{"compound": "PbMgS₂", "space_group": "R3̄m", "system": "(112̄0)-oriented surface, 9.7-Å-thick slab", "method": "LDA", "remark": "doubtful: it includes the strain energy of another functional's geometry", "surface energy [J/m²]": 0.8}
{"compound": "Li₂KAs", "space_group": "Pmmn", "system": "(100)-oriented surface, 8.9-Å-thick slab", "method": "MS2", "remark": "doubtful: it includes the strain energy of another functional's geometry", "surface energy [J/m²]": 0.6}
{"compound": "Mg2IrAl3", "space_group": "P63/mmc", "system": "(10-10) surface, 9.1 Å film", "method": "HSE06", "remark": "doubtful: it includes the strain energy of another functional's geometry", "surface energy [J/m²]": 1.0}
{"compound": "MgCd2Zn2S5", "space_group": "Cm", "system": "(010) surface, 7.9 Å film", "method": "HSE06", "surface energy [J/m²]": 0.4}
{"compound": "CdSbO2Cl", "space_group": "P21/m", "system": "(110) surface, 9.9 Å film", "method": "r2SCAN+rVV10", "surface energy [J/m²]": 0.6}
{"compound": "YB₆", "space_group": "Pm3̄m", "system": "(110)-oriented surface, 5.8-Å-thick slab", "method": "HISS", "remark": "doubtful: it includes the strain energy of another functional's geometry", "surface energy [J/m²]": 3.2}
{"compound": "Al₃InP₃As", "space_group": "Cm", "system": "(010)-oriented surface, 4.0-Å-thick slab", "method": "LDA", "remark": "doubtful: it includes the strain energy of another functional's geometry", "surface energy [J/m²]": 0.8}
{"compound": "ZnCu₂Y", "space_group": "Pnma", "system": "(100)-oriented surface, 3.4-Å-thick slab", "method": "HSE06", "remark": "doubtful: it includes the strain energy of another functional's geometry", "surface energy [J/m²]": 1.3}
{"compound": "AuPd₂Ca₄", "space_group": "R3̄m", "system": "(101̄1)-oriented surface, 12.7-Å-thick slab", "method": "r2SCAN+SOC", "surface energy [J/m²]": 0.8}
{"compound": "Co₂SmGe₂", "space_group": "I4/mmm", "system": "(101)-oriented surface, 7.3-Å-thick slab", "method": "MACE-MPA-0 (machine-learned potential)", "surface energy [J/m²]": 1.6}
{"compound": "ordered CoGa₀.₈Al₀.₂", "space_group": "P4/mmm", "system": "(110)-oriented surface, 6.0-Å-thick slab", "method": "r2SCAN", "remark": "doubtful: it includes the strain energy of another functional's geometry", "surface energy [J/m²]": 1.8}
{"compound": "PtRhMo", "space_group": "I4mm", "system": "(110)-oriented surface, 3.9-Å-thick slab", "method": "BEEF-vdW", "remark": "doubtful: it includes the strain energy of another functional's geometry", "surface energy [J/m²]": 2.4}